Calculated properties

an O vacancy near the interface of amorphous Al2O3 on amorphous InGaZnO4, 6.4 Å into the amorphous InGaZnO4 from interface 1, total charge 0, reaction: the O vacancy + H2 → 2 H on its cations / r²SCAN (remark: one path at one site in one model; an end point may not be fully relaxed; more than one step, with one saddle converged; not checked against measurements) / forward reaction barrier: 1.49 eV
Ge3≡Ge• dangling bond near the Al<sub>2</sub>O<sub>3</sub>/Ge(001) interface, 0.7 Å into the Ge from interface 1, the upper (001) face of Ge against Al2O3, total charge 0, reaction: Ge• + H2O → Ge-OH + H / r²SCAN (remark: one path at one site in one model; the released atom ends up bonded, not free; the start is hardly a minimum; not checked against measurements) / forward reaction barrier: 0.01 eV
near-interface Si dangling bond backed by three O, SiO<sub>2</sub> on Si<sub>0.75</sub>Ge<sub>0.25</sub>(001) strained to Si, 3.6 Å into the amorphous SiO2 from interface 2, total charge 0, reaction: Si-Cl + H2O → Si-OH + HCl / r²SCAN+rVV10 (remark: one path at one site in one model; the reactants have a lower arrangement; not checked against measurements) / forward reaction barrier: 1.13 eV / reaction energy: -0.17 eV
threefold-coordinated Si atom (O_3≡Si•) near the interface of SiO<sub>2</sub> on Si(001) (model 2), 2.6 Å into the amorphous SiO2 from interface 1, total charge 0, reaction: Si-H + H2O → Si-OH + H2 / r²SCAN (remark: one path at one site in one model; not checked against measurements) / forward reaction barrier: 1.80 eV
vacant O site near the boundary between non-crystalline SiO<sub>2</sub> and non-crystalline InGaZnO<sub>4</sub>, 1.3 Å into the amorphous SiO2 from interface 2, total charge +1, reaction: among the atoms of Si-H-Si, a step that breaks In-O, Zn-O, Zn-O, O-Si and Si-H and forms In-O, Zn-O, Si-Si and O-H / HISS (remark: one path at one site in one model; a more direct path may be much lower; an end point may not be fully relaxed; more than one step, with one saddle converged; not checked against measurements) / forward reaction barrier: 3.60 eV
regular O atom near the interface of amorphous Al2O3 on ZnO(11-20), 0.8 Å into the amorphous Al2O3 from interface 2, total charge +1, reaction: O-H → H on another O, sought towards the channel's middle / r²SCAN (remark: one path at one site in one model; not checked against measurements) / forward reaction barrier: 1.12 eV
AsGaIn≡As• centre near the interface of Al<sub>2</sub>O<sub>3</sub> on As-terminated In<sub>0.5</sub>Ga<sub>0.5</sub>As(001), 1.3 Å into the In0.5Ga0.5As from interface 1, the upper As-terminated (001) face of In0.5Ga0.5As against Al2O3, total charge 0, reaction: As-H + H′2 → As-H′ + HH′ / RPBE (remark: one path at one site in one model; not checked against measurements) / forward reaction barrier: 2.05 eV / energy of the transition state relative to the final state: 1.57 eV / reaction energy: 0.47 eV
regular C-C bond near the SiO<sub>2</sub>/4H-SiC interface (polar faces, model 4), 1.1 Å into the 4H-SiC from interface 1, the Si face, (0001), of 4H-SiC against SiO2, total charge 0, reaction: C-C + H2O → C-OH + H-C / HSE06 (remark: one path at one site in one model; not checked against measurements) / forward reaction barrier: 3.50 eV / energy of the transition state relative to the final state: 1.92 eV / reaction energy: 1.57 eV